Q: What does r2SCAN give for Cd2V2O7 (Fd-3m)?
A: The B0 is 196 GPa.

Task: estimate the r2SCAN+U result for Gd3YV4O16 (C222).
Answer: B0 135 GPa

Q: What does r2SCAN+rVV10 give for Y2CoRu3 (R-3m)?
A: The B0 is 160 GPa.

Task: estimate the r2SCAN result for Sc6S5 (C2/m).
Answer: B0 96 GPa

Q: What does r2SCAN+rVV10 give for Sc7Pt2Te2 (Imm2)?
A: The B0 is 86 GPa.

Q: What does r2SCAN+rVV10 give for Ag2HgSnTeSe3 (P1)?
A: The B0 is 27 GPa.

Task: estimate the r2SCAN result for Pd2Te (Pnma).
Answer: B0 81 GPa

Q: What does PBEsol give for TiV5C4 (C2/m)?
A: The B0 is 239 GPa.

Task: estimate the r2SCAN result for SrAu6 (I4/mmm).
Answer: B0 108 GPa

Task: estimate the r2SCAN result for Nb2Sb4O15 (P21).
Answer: B0 56 GPa

Task: estimate the r2SCAN result for Ca2GeO4 (I4_1/acd).
Answer: B0 152 GPa

Q: What does r2SCAN give for sulphotsumoite (Bi3Te2S)?
A: The B0 is 24 GPa.

Task: estimate the PBEsol result for La3Co4Si4 (I-43m).
Answer: B0 126 GPa

Task: estimate the r2SCAN+rVV10 result for afwillite (Ca3Si2O6(OH)2·2H2O).
Answer: B0 82 GPa

Task: estimate the r2SCAN result for In28Ga3AlO48 (P-1).
Answer: B0 173 GPa

Q: What does r2SCAN give for spinel Cu2GeO4?
A: The B0 is 108 GPa.